Computed values

Task: estimate the DD-PBE0 on HSE06 geometries result for the Au_{Si} defect in zincblende carborundum (3C phase, S = 3/2 center with net charge 0 e, local symmetry close to T_d).
Answer: total spin population on the Au atoms 0.58 electrons, total spin population on the C atoms 2.12 electrons and total spin population on the Si atoms 0.29 electrons

Task: estimate the HSE result for the Au_{Si} defect in zincblende Si0.5Ge0.5 (F-43m) (an ordered alloy, charge +1, spin 1, about C1 symmetry) (remark: the ground state is unsure).
Answer: total spin population on the Au atoms 0.33 electrons, total spin population on the Ge atoms 1.16 electrons and total spin population on the Si atoms 0.52 electrons

Task: estimate the HSE result for a nearest-neighbor Fe_{i}–Au_{Si} pair in diamond cubic elemental silicon (Fd-3m) (charge state +1, S = 1, approximately Cs symmetry) (remark: may be spin-contaminated).
Answer: total spin population on the Au atoms -0.19 electrons, total spin population on the Fe atoms 2.88 electrons and total spin population on the Si atoms -0.69 electrons